Computed values

We ran r2SCAN+rVV10//rev-vdW-DF2 on RhH(PF$_{3}$)_ads on rhodium (111) (remark: the same calculation in rev-vdW-DF2 missed its lab check; a ligand is bound by another atom than usual; the slab's lower magnetic state isn't used) and found that its formation energy taking Rh(s), HF(g), PH$_{3}$(g) and H$_{2}$(g) as the reference states is -2.87 eV. We ran r2SCAN+rVV10//rev-vdW-DF2 on SiH$_{2}$N(C(CH$_{3}$)(NCH$_{3}$))(CH$_{3}$)* on CoSi$_{2}$(111) (Si-terminated) (remark: the same calculation in rev-vdW-DF2 missed its lab check) and found that its E$_{f}$ (vs. CH$_{4}$(g), NH$_{3}$(g), SiH$_{4}$(g), H$_{2}$(g)) is 2.22 eV. We ran hybrid DFT (HSE06) on O vacancy near the amorphous HfO$_{2}$/amorphous Al$_{2}$O$_{3}$ interface (3.1 Å deep in a-Al$_{2}$O$_{3}$ from interface 2, bonded to 3 Al, for E$_{F}$ at the valence band edge of a-HfO$_{2}$ and O$_{2}$ molecules as the reservoir) (remark: one site in one model; not checked against measurements) and found that its formation energy (q = +1) is 2.63 eV and its formation energy (q = 0) is 6.18 eV. When CH$_{2}$CHCHC_ads on ruthenium (10$\bar{1}$1) is calculated with RPBE//rev-vdW-DF2 (remark: the same calculation in rev-vdW-DF2 missed its lab check), the formation energy ΔE$_{f}$ with respect to gaseous CH$_{4}$ and H$_{2}$ is 3.96 eV. When CH$_{2}$NCH/θ-CuAl$_{2}$(001) (Al-terminated) is calculated with rev-vdW-DF2 (remark: this method missed its lab check), the ΔE$_{f}$ (vs. CH$_{4}$(g), NH$_{3}$(g), H$_{2}$(g)) is 2.04 eV. When fluorine substituting for oxygen in amorphous gallium zinc oxide with Ga:Zn = 1:5 (O site with bonds to Ga (1.82, 1.84 Å) and Zn (1.98 Å) before defect formation, ε$_{F}$ at the CBM, μ = ½E(F$_{2}$) and ½E(O$_{2}$)) is calculated with hybrid DFT (HSE06) (remark: a learned potential made the glass; not checked against measurements; one site in one model), the defect formation energy, q = +1 is -0.22 eV. We ran rev-vdW-DF2 on SiIOH on Si-terminated tetragonal MoSi$_{2}$(112) (remark: this method missed its lab check) and found that its E$_{f}$ (vs. H$_{2}$O(g), SiH$_{4}$(g), HI(g), H$_{2}$(g)) is -2.31 eV. We ran DFT (r2SCAN) on chlorine incorporated in place of oxygen in an amorphous oxide of In, Ga and Zn in the atomic ratio 1:2:1 (at an O site originally bonded to Ga at 1.84 Å, Zn at 1.88 Å, Ga at 1.88 Å, Fermi level at the conduction band minimum, against ½Cl2 and ½O2) (remark: a learned potential made the glass; not checked against measurements; one site in one model; may include the glass's own relaxation; in a larger cell the conduction band may take its electrons; the ion has left its site, so it's more like an interstitial near a neutral vacancy; includes a lasting rearrangement of the glass) and found that its defect formation energy, q = -1 is 4.01 eV. When cyclo[CCCH2CHCCHCH2CH] adsorbed on Ir(111) is calculated with optB88-vdW//rev-vdW-DF2 (remark: the same calculation in rev-vdW-DF2 missed its lab check), the formation energy ΔE$_{f}$ with respect to gaseous CH$_{4}$ and H$_{2}$ is 7.36 eV. We ran rev-vdW-DF2 on Mo(321) with adsorbed cyclo-CCCH(O)CHCH (remark: this method missed its lab check) and found that its ΔE$_{f}$ (vs. H$_{2}$O(g), CH$_{4}$(g), H$_{2}$(g)) is 3.73 eV. When Al(CH3CH(CH2)CH3)F adsorbed on Al-terminated γ-TiAl(110) is calculated with optB88-vdW//rev-vdW-DF2 (remark: the same calculation in rev-vdW-DF2 missed its lab check), the formation energy taking Al(s), CH$_{4}$(g), HF(g) and H$_{2}$(g) as the reference states is -0.49 eV. When an O vacancy near the interface of amorphous SiO2 on amorphous InGaZnO4 (model 2) (3.2 Å into the amorphous InGaZnO4 from interface 1, at a site bonded to 2 Ga + 1 Zn, Fermi level at the VBM of amorphous InGaZnO4, against O2 molecules) is calculated with HISS (remark: one site in one model; not converged with the cell's size; not checked against measurements), the formation energy (q = +1) is 1.71 eV and the formation energy (q = 0) is 4.35 eV.